Simulation summary

compound	system	method	remark	result
amorphous In-Ga-O with In:Ga = 2:1	O atom (neighbours Ga at 1.85 Å (which has 4 O), In at 2.07 Å (6 O), In at 2.18 Å (6 O), In at 2.39 Å (6 O)), undefected host, quenched structure no. 7, broadening width 1 eV, energies corrected to reproduce the experimental peak in ZnO	r2SCAN with a full core hole	not checked against measurements; a learned potential made the glass	cross section at the 1st of 3 maxima in the O K-edge NEXAFS spectrum 0.92 Mb; oxygen K-edge photoabsorption cross section at peak 2 of 3 0.91 Mb; O K-edge XAS peak height (absolute cross section, 3rd of 3 peaks) 0.32 Mb
amorphous In-Ga-O with In:Ga = 1:5	O atom (neighbours Ga at 1.85 Å (which has 4 O), Ga at 1.89 Å (4 O), In at 2.13 Å (5 O); 2.38 Å from the defect) at an O vacancy (charge +2; the missing O was bonded to 1 In and 2 Ga; nearest metals Ga at 1.9 Å, In at 2.2 Å, Ga at 2.3 Å, Ga at 3.2 Å and Ga at 3.3 Å), 1 eV line broadening, absolute energy scale set by the measured peak of ZnO	r2SCAN with a full core hole	not checked against measurements; a learned potential made the glass	cross section at the 1st of 3 maxima in the O K-edge NEXAFS spectrum 1.16 Mb; oxygen K-edge photoabsorption cross section at peak 2 of 3 0.84 Mb; O K-edge XAS peak height (absolute cross section, 3rd of 3 peaks) 0.82 Mb
InGaZnO4 in a low-density amorphous state at 4.75 g/cm³	O atom (neighbours Ga at 1.86 Å (which has 4 O), In at 2.09 Å (5 O), In at 2.21 Å (6 O)), undefected host, quenched structure no. 8, broadening width 1 eV, energies corrected to reproduce the experimental peak in ZnO	r2SCAN with half a core hole	not checked against measurements; a learned potential made the glass	cross section at the 1st of 3 maxima in the O K-edge NEXAFS spectrum 0.85 Mb; oxygen K-edge photoabsorption cross section at peak 2 of 3 0.92 Mb; O K-edge XAS peak height (absolute cross section, 3rd of 3 peaks) 1.20 Mb
amorphous phase of In-Ga-Zn-O with 2:1:1 cation stoichiometry	O atom (neighbours Ga at 1.84 Å (which has 4 O), Ga at 1.90 Å (4 O), In at 2.14 Å (5 O); 2.1 Å from the defect) at an O vacancy (charge +2; the missing O was bonded to 1 In, 2 Ga and 1 Zn; nearest metals In at 1.9 Å, Ga at 2.2 Å, Zn at 2.2 Å, Ga at 2.3 Å and Zn at 2.9 Å), 1 eV line broadening, absolute energy scale set by the measured peak of ZnO	LAK with a full core hole on r2SCAN geometries	not checked against measurements; a learned potential made the glass	cross section at the 1st of 4 maxima in the O K-edge NEXAFS spectrum 0.78 Mb; oxygen K-edge photoabsorption cross section at peak 2 of 4 0.87 Mb; O K-edge XAS peak height (absolute cross section, 3rd of 4 peaks) 0.97 Mb; absolute height of the 4th of 4 oxygen K-edge XAS peaks 0.44 Mb
amorphous Ga-Zn oxide (Ga:Zn = 5:1)	O atom (neighbours Ga at 1.91 Å (which has 4 O), Ga at 1.93 Å (5 O), Ga at 1.99 Å (5 O)), defect-free, quenched sample 2, 1 eV broadening, energy scale calibrated to ZnO's measured peak	LAK with a full core hole on r2SCAN geometries	not checked against measurements; a learned potential made the glass	cross section at the 1st of 3 maxima in the O K-edge NEXAFS spectrum 1.24 Mb; oxygen K-edge photoabsorption cross section at peak 2 of 3 0.54 Mb; O K-edge XAS peak height (absolute cross section, 3rd of 3 peaks) 0.81 Mb
amorphous phase of In-Ga-Zn-O with 1:3:6 cation stoichiometry	O atom (neighbours Ga at 1.84 Å (which has 4 O), Zn at 1.93 Å (4 O), In at 2.21 Å (6 O); 3.0 Å from the defect) at an O vacancy (charge +2; the missing O was bonded to 1 Ga and 3 Zn; nearest metals Zn at 2.0 Å, Zn at 2.0 Å, Ga at 2.2 Å, Zn at 2.8 Å and Ga at 3.0 Å), 1 eV line broadening, absolute energy scale set by the measured peak of ZnO	r2SCAN with a full core hole	not checked against measurements; a learned potential made the glass; includes a lasting rearrangement of the glass	cross section at the 1st of 3 maxima in the O K-edge NEXAFS spectrum 0.93 Mb; oxygen K-edge photoabsorption cross section at peak 2 of 3 0.83 Mb; O K-edge XAS peak height (absolute cross section, 3rd of 3 peaks) 0.46 Mb
amorphous phase of In-Ga-Zn-O with 3:2:1 cation stoichiometry	O atom (neighbours Ga at 1.86 Å (which has 4 O), In at 2.24 Å (5 O), In at 2.26 Å (7 O), In at 2.32 Å (5 O)), undefected host, quenched structure no. 6, broadening width 1 eV, energies corrected to reproduce the experimental peak in ZnO	r2SCAN with half a core hole	not checked against measurements; a learned potential made the glass	cross section at the 1st of 3 maxima in the O K-edge NEXAFS spectrum 1.11 Mb; oxygen K-edge photoabsorption cross section at peak 2 of 3 0.74 Mb; O K-edge XAS peak height (absolute cross section, 3rd of 3 peaks) 0.97 Mb
glassy Ga2O3	O atom (neighbours Ga at 1.84 Å (which has 4 O), Ga at 1.99 Å (4 O), Ga at 2.03 Å (5 O)), undefected host, quenched structure no. 5, broadening width 1 eV, energies corrected to reproduce the experimental peak in ZnO	LAK with a full core hole on r2SCAN geometries	not checked against measurements; a learned potential made the glass	cross section at the 1st of 2 maxima in the O K-edge NEXAFS spectrum 1.09 Mb; oxygen K-edge photoabsorption cross section at peak 2 of 2 1.02 Mb
amorphous Ga-Zn-O with Ga:Zn = 1:2	mean spectrum of 8 random O atoms, undefected host, quenched structure no. 4, broadening width 1 eV, energies corrected to reproduce the experimental peak in ZnO	LAK with a full core hole on r2SCAN geometries	not checked against measurements; a learned potential made the glass	O K-edge XANES peak cross-section (only peak) 1.02 Mb
amorphous phase of In-Ga-Zn-O with 2:3:1 cation stoichiometry	O atom (neighbours Ga at 1.84 Å (which has 4 O), In at 2.20 Å (6 O), In at 2.21 Å (5 O)), undefected host, quenched structure no. 6, broadening width 1 eV, energies corrected to reproduce the experimental peak in ZnO	r2SCAN with half a core hole	not checked against measurements; a learned potential made the glass	cross section at the 1st of 5 maxima in the O K-edge NEXAFS spectrum 1.24 Mb; oxygen K-edge photoabsorption cross section at peak 2 of 5 1.11 Mb; O K-edge XAS peak height (absolute cross section, 3rd of 5 peaks) 0.69 Mb; absolute height of the 4th of 5 oxygen K-edge XAS peaks 0.46 Mb; absolute height of the 5th of 5 oxygen K-edge XAS peaks 0.40 Mb
amorphous Ga-Zn-O with Ga:Zn = 1:5	mean spectrum of 8 random O atoms, undefected host, quenched structure no. 5, broadening width 1 eV, energies corrected to reproduce the experimental peak in ZnO	LAK with a full core hole on r2SCAN geometries	not checked against measurements; a learned potential made the glass	cross section at the 1st of 2 maxima in the O K-edge NEXAFS spectrum 0.94 Mb; oxygen K-edge photoabsorption cross section at peak 2 of 2 0.93 Mb
amorphous phase of In-Ga-Zn-O with 3:1:1 cation stoichiometry	O atom (of a hydroxyl; neighbours In at 2.18 Å (which has 6 O), In at 2.23 Å (5 O), In at 2.32 Å (5 O); H at 0.998 Å; 1.0 Å from the defect) at interstitial H (charge +1; as a hydroxyl; nearest metals In at 2.6 Å, Ga at 2.7 Å, In at 2.7 Å, In at 2.9 Å and In at 3.0 Å), 1 eV line broadening, absolute energy scale set by the measured peak of ZnO	r2SCAN with half a core hole	not checked against measurements; a learned potential made the glass	cross section at the 1st of 3 maxima in the O K-edge NEXAFS spectrum 0.85 Mb; oxygen K-edge photoabsorption cross section at peak 2 of 3 0.67 Mb; O K-edge XAS peak height (absolute cross section, 3rd of 3 peaks) 1.55 Mb
amorphous In-Ga-Zn oxide (In:Ga:Zn = 1:4:1)	O atom (neighbours Ga at 1.85 Å (which has 4 O), Ga at 1.90 Å (5 O), In at 2.12 Å (6 O); 3.77 Å from the defect) at an O vacancy (charge +2; the missing O was bonded to 2 Ga and 1 Zn; nearest metals Zn at 2.0 Å, Ga at 2.4 Å, Ga at 3.0 Å, Zn at 3.5 Å and In at 3.6 Å), 1 eV broadening, energy scale calibrated to ZnO's measured peak	r2SCAN with a full core hole	not checked against measurements; a learned potential made the glass	cross section at the 1st of 2 maxima in the O K-edge NEXAFS spectrum 1.10 Mb; oxygen K-edge photoabsorption cross section at peak 2 of 2 0.95 Mb
amorphous phase of In-Ga-Zn-O with 2:1:2 cation stoichiometry	O atom (neighbours Zn at 1.97 Å (which has 4 O), In at 2.04 Å (6 O), In at 2.09 Å (5 O)), undefected host, quenched structure no. 6, broadening width 1 eV, energies corrected to reproduce the experimental peak in ZnO	LAK with a full core hole on r2SCAN geometries	not checked against measurements; a learned potential made the glass	cross section at the 1st of 3 maxima in the O K-edge NEXAFS spectrum 0.92 Mb; oxygen K-edge photoabsorption cross section at peak 2 of 3 0.74 Mb; O K-edge XAS peak height (absolute cross section, 3rd of 3 peaks) 0.44 Mb
amorphous In-Ga-O with In:Ga = 1:2	O atom (neighbours Ga at 1.82 Å (which has 4 O), In at 2.12 Å (6 O), In at 2.15 Å (6 O)), undefected host, quenched structure no. 6, broadening width 1 eV, energies corrected to reproduce the experimental peak in ZnO	r2SCAN with half a core hole	not checked against measurements; a learned potential made the glass	cross section at the 1st of 5 maxima in the O K-edge NEXAFS spectrum 1.04 Mb; oxygen K-edge photoabsorption cross section at peak 2 of 5 1.01 Mb; O K-edge XAS peak height (absolute cross section, 3rd of 5 peaks) 0.83 Mb; absolute height of the 4th of 5 oxygen K-edge XAS peaks 0.57 Mb; absolute height of the 5th of 5 oxygen K-edge XAS peaks 0.49 Mb
amorphous In-Zn-O with In:Zn = 1:5	O atom (of a hydroxyl; neighbours Zn at 1.99 Å (which has 4 O), Zn at 2.15 Å (4 O), Zn at 2.18 Å (5 O); H at 0.997 Å; 1.0 Å from the defect) at interstitial H (charge +1; as a hydroxyl; nearest metals Zn at 2.2 Å, Zn at 2.4 Å, Zn at 2.6 Å, Zn at 2.7 Å and In at 2.8 Å), 1 eV line broadening, absolute energy scale set by the measured peak of ZnO	r2SCAN with half a core hole	not checked against measurements; a learned potential made the glass	cross section at the 1st of 2 maxima in the O K-edge NEXAFS spectrum 1.19 Mb; oxygen K-edge photoabsorption cross section at peak 2 of 2 1.28 Mb
amorphous phase of In-Ga-Zn-O with 5:1:6 cation stoichiometry	O atom (of a hydroxyl; neighbours In at 2.23 Å (which has 6 O), In at 2.30 Å (6 O), In at 2.48 Å (6 O); H at 0.974 Å; 0.97 Å from the defect) at interstitial H (charge +1; as a hydroxyl; nearest metals In at 2.6 Å, Zn at 2.7 Å, In at 2.8 Å, In at 2.8 Å and Ga at 2.9 Å), 1 eV line broadening, absolute energy scale set by the measured peak of ZnO	r2SCAN with a full core hole	not checked against measurements; a learned potential made the glass	cross section at the 1st of 3 maxima in the O K-edge NEXAFS spectrum 1.28 Mb; oxygen K-edge photoabsorption cross section at peak 2 of 3 1.10 Mb; O K-edge XAS peak height (absolute cross section, 3rd of 3 peaks) 0.39 Mb
amorphous In-Zn oxide (In:Zn = 1:2)	O atom (neighbours Zn at 1.92 Å (which has 4 O), Zn at 1.95 Å (4 O), Zn at 1.96 Å (4 O), Zn at 2.01 Å (4 O)), defect-free, quenched sample 2, 1 eV broadening, energy scale calibrated to ZnO's measured peak	r2SCAN with a full core hole	not checked against measurements; a learned potential made the glass	cross section at the 1st of 4 maxima in the O K-edge NEXAFS spectrum 1.13 Mb; oxygen K-edge photoabsorption cross section at peak 2 of 4 0.83 Mb; O K-edge XAS peak height (absolute cross section, 3rd of 4 peaks) 0.51 Mb; absolute height of the 4th of 4 oxygen K-edge XAS peaks 0.40 Mb
amorphous In-Zn-O with In:Zn = 1:3	O atom (neighbours Zn at 1.98 Å (which has 4 O), Zn at 2.04 Å (4 O), In at 2.20 Å (6 O), In at 2.24 Å (5 O)), undefected host, quenched structure no. 6, broadening width 1 eV, energies corrected to reproduce the experimental peak in ZnO	LAK with a full core hole on r2SCAN geometries	not checked against measurements; a learned potential made the glass	cross section at the 1st of 3 maxima in the O K-edge NEXAFS spectrum 1.03 Mb; oxygen K-edge photoabsorption cross section at peak 2 of 3 0.49 Mb; O K-edge XAS peak height (absolute cross section, 3rd of 3 peaks) 0.45 Mb
amorphous phase of In-Ga-Zn-O with 2:2:1 cation stoichiometry	O atom (neighbours Zn at 1.90 Å (which has 3 O), In at 2.05 Å (5 O), Zn at 2.09 Å (4 O)), undefected host, quenched structure no. 7, broadening width 1 eV, energies corrected to reproduce the experimental peak in ZnO	r2SCAN with a full core hole	not checked against measurements; a learned potential made the glass	cross section at the 1st of 4 maxima in the O K-edge NEXAFS spectrum 0.92 Mb; oxygen K-edge photoabsorption cross section at peak 2 of 4 0.66 Mb; O K-edge XAS peak height (absolute cross section, 3rd of 4 peaks) 0.65 Mb; absolute height of the 4th of 4 oxygen K-edge XAS peaks 0.44 Mb
amorphous In-Zn oxide (In:Zn = 1:1)	O atom (neighbours In at 2.08 Å (which has 5 O), In at 2.12 Å (6 O), In at 2.12 Å (6 O)), defect-free, quenched sample 5, 1 eV broadening, energy scale calibrated to ZnO's measured peak	LAK with a full core hole on r2SCAN geometries	not checked against measurements; a learned potential made the glass	cross section at the 1st of 2 maxima in the O K-edge NEXAFS spectrum 1.12 Mb; oxygen K-edge photoabsorption cross section at peak 2 of 2 0.91 Mb
amorphous Ga-Zn oxide (Ga:Zn = 1:1)	O atom (neighbours Zn at 1.84 Å (which has 4 O), Zn at 1.85 Å (4 O), Zn at 1.94 Å (4 O)), defect-free, quenched sample 1, 1 eV broadening, energy scale calibrated to ZnO's measured peak	r2SCAN with half a core hole	not checked against measurements; a learned potential made the glass	cross section at the 1st of 4 maxima in the O K-edge NEXAFS spectrum 1.06 Mb; oxygen K-edge photoabsorption cross section at peak 2 of 4 1.01 Mb; O K-edge XAS peak height (absolute cross section, 3rd of 4 peaks) 0.54 Mb; absolute height of the 4th of 4 oxygen K-edge XAS peaks 0.46 Mb
amorphous phase of In-Ga-Zn-O with 1:2:1 cation stoichiometry	O atom (neighbours Ga at 1.85 Å (which has 5 O), Zn at 1.93 Å (5 O), In at 2.06 Å (6 O)), undefected host, quenched structure no. 8, broadening width 1 eV, energies corrected to reproduce the experimental peak in ZnO	LAK with a full core hole on r2SCAN geometries	not checked against measurements; a learned potential made the glass	cross section at the 1st of 2 maxima in the O K-edge NEXAFS spectrum 1.09 Mb; oxygen K-edge photoabsorption cross section at peak 2 of 2 0.39 Mb
amorphous In-Ga-O with In:Ga = 3:1	O atom (neighbours Ga at 1.89 Å (which has 4 O), Ga at 1.97 Å (4 O), In at 2.23 Å (6 O), In at 2.43 Å (5 O); 3.97 Å from the defect) at an O vacancy (charge +2; the missing O was bonded to 2 In and 2 Ga; nearest metals Ga at 2.0 Å, Ga at 2.1 Å, In at 2.6 Å, In at 2.7 Å and In at 3.6 Å), 1 eV line broadening, absolute energy scale set by the measured peak of ZnO	r2SCAN with half a core hole	not checked against measurements; a learned potential made the glass	cross section at the 1st of 2 maxima in the O K-edge NEXAFS spectrum 1.44 Mb; oxygen K-edge photoabsorption cross section at peak 2 of 2 0.94 Mb
glassy In2O3	O atom (neighbours In at 2.01 Å (which has 5 O), In at 2.08 Å (5 O), In at 2.09 Å (5 O); 2.44 Å from the defect) at an O vacancy (charge +2; the missing O was bonded to 3 In; nearest metals In at 2.1 Å, In at 2.2 Å, In at 2.4 Å, In at 2.8 Å and In at 3.3 Å), 1 eV line broadening, absolute energy scale set by the measured peak of ZnO	r2SCAN with a full core hole	not checked against measurements; a learned potential made the glass	cross section at the 1st of 4 maxima in the O K-edge NEXAFS spectrum 0.77 Mb; oxygen K-edge photoabsorption cross section at peak 2 of 4 0.75 Mb; O K-edge XAS peak height (absolute cross section, 3rd of 4 peaks) 0.58 Mb; absolute height of the 4th of 4 oxygen K-edge XAS peaks 0.33 Mb
amorphous In-Zn-O with In:Zn = 5:1	O atom (neighbours Zn at 1.92 Å (which has 4 O), In at 2.12 Å (5 O), In at 2.20 Å (6 O)), undefected host, quenched structure no. 3, broadening width 1 eV, energies corrected to reproduce the experimental peak in ZnO	LAK with a full core hole on r2SCAN geometries	not checked against measurements; a learned potential made the glass	cross section at the 1st of 2 maxima in the O K-edge NEXAFS spectrum 0.80 Mb; oxygen K-edge photoabsorption cross section at peak 2 of 2 0.67 Mb
amorphous phase of In-Ga-Zn-O with 1:3:2 cation stoichiometry	O atom (of a hydroxyl; neighbours Ga at 1.91 Å (which has 4 O), Ga at 1.94 Å (5 O); H at 0.997 Å; 1.0 Å from the defect) at interstitial H (charge +1; as a hydroxyl; nearest metals Ga at 2.4 Å, Ga at 2.5 Å, Ga at 2.5 Å, Zn at 2.6 Å and In at 3.1 Å), 1 eV line broadening, absolute energy scale set by the measured peak of ZnO	r2SCAN with half a core hole	not checked against measurements; a learned potential made the glass	cross section at the 1st of 2 maxima in the O K-edge NEXAFS spectrum 0.75 Mb; oxygen K-edge photoabsorption cross section at peak 2 of 2 1.75 Mb
amorphous Ga-Zn-O with Ga:Zn = 2:1	O atom (neighbours Ga at 1.83 Å (which has 5 O), Ga at 1.85 Å (4 O), Zn at 1.99 Å (4 O)), undefected host, quenched structure no. 4, broadening width 1 eV, energies corrected to reproduce the experimental peak in ZnO	r2SCAN with a full core hole	not checked against measurements; a learned potential made the glass	cross section at the 1st of 3 maxima in the O K-edge NEXAFS spectrum 0.97 Mb; oxygen K-edge photoabsorption cross section at peak 2 of 3 1.17 Mb; O K-edge XAS peak height (absolute cross section, 3rd of 3 peaks) 0.43 Mb
amorphous In-Ga-Zn oxide (In:Ga:Zn = 4:2:3)	O atom (neighbours Zn at 1.96 Å (which has 4 O), In at 2.02 Å (5 O), In at 2.08 Å (5 O)), defect-free, quenched sample 5, 1 eV broadening, energy scale calibrated to ZnO's measured peak	LAK with a full core hole on r2SCAN geometries	not checked against measurements; a learned potential made the glass	cross section at the 1st of 4 maxima in the O K-edge NEXAFS spectrum 0.74 Mb; oxygen K-edge photoabsorption cross section at peak 2 of 4 0.57 Mb; O K-edge XAS peak height (absolute cross section, 3rd of 4 peaks) 0.78 Mb; absolute height of the 4th of 4 oxygen K-edge XAS peaks 0.57 Mb
amorphous In-Ga-Zn oxide (In:Ga:Zn = 3:1:2)	O atom (neighbours Ga at 1.92 Å (which has 5 O), Zn at 2.07 Å (4 O), In at 2.12 Å (4 O), Zn at 2.25 Å (5 O); 3.31 Å from the defect) at an O vacancy (charge 0; the missing O was bonded to 3 In; nearest metals In at 1.9 Å, In at 1.9 Å, In at 2.3 Å, Zn at 3.5 Å and Zn at 3.5 Å), 1 eV broadening, energy scale calibrated to ZnO's measured peak	r2SCAN with a full core hole	not checked against measurements; a learned potential made the glass	cross section at the 1st of 4 maxima in the O K-edge NEXAFS spectrum 0.37 Mb; oxygen K-edge photoabsorption cross section at peak 2 of 4 1.33 Mb; O K-edge XAS peak height (absolute cross section, 3rd of 4 peaks) 0.67 Mb; absolute height of the 4th of 4 oxygen K-edge XAS peaks 0.33 Mb
amorphous In-Zn oxide (In:Zn = 2:1)	O atom (neighbours In at 2.13 Å (which has 6 O), In at 2.13 Å (4 O), In at 2.17 Å (5 O), In at 2.39 Å (6 O); 2.36 Å from the defect) at an O vacancy (charge 0; the missing O was bonded to 3 In; nearest metals In at 1.6 Å, In at 2.0 Å, In at 2.1 Å, Zn at 3.6 Å and Zn at 3.6 Å), 1 eV broadening, energy scale calibrated to ZnO's measured peak	r2SCAN with a full core hole	not checked against measurements; a learned potential made the glass	cross section at the 1st of 2 maxima in the O K-edge NEXAFS spectrum 0.83 Mb; oxygen K-edge photoabsorption cross section at peak 2 of 2 0.79 Mb
amorphous phase of In-Ga-Zn-O with 1:1:2 cation stoichiometry	O atom (neighbours Ga at 1.89 Å (which has 4 O), Zn at 2.01 Å (4 O), Zn at 2.03 Å (5 O), In at 2.12 Å (6 O)), undefected host, quenched structure no. 6, broadening width 1 eV, energies corrected to reproduce the experimental peak in ZnO	r2SCAN with half a core hole	not checked against measurements; a learned potential made the glass	O K-edge XANES peak cross-section (only peak) 1.25 Mb